crystal & system & method & remark & quadrupole coupling C_Q of ¹⁷O [MHz] \\
\hline
amorphous In-Ga-Zn oxide (In:Ga:Zn = 1:1:2) & O atom (bonded to 1 In and 3 Zn; 3.94 Å from the defect) at interstitial H (charge -1; as a hydroxyl; nearest metals Zn at 2.3 Å, In at 2.5 Å, In at 2.8 Å, Zn at 2.8 Å and Ga at 3.1 Å) & HSE06 on r2SCAN geometries & such values missed their lab check; a learned potential made the glass; it may ionize in a larger cell; metals trap two of the electrons, and in HSE06 such forms are almost never as stable as charge +1; includes a lasting rearrangement of the glass & -2.90 \\
amorphous Ga-Zn oxide (Ga:Zn = 1:5) & O atom (bonded to 1 Ga and 3 Zn; 3.20 Å from the defect) at interstitial H (charge -1; as H on metal; nearest metals Zn at 1.6 Å, Zn at 1.8 Å, Zn at 2.6 Å, Ga at 2.9 Å and Zn at 3.2 Å) & HSE06 on r2SCAN geometries & such values missed their lab check; a learned potential made the glass; usually not the lowest form at this charge & 2.74 \\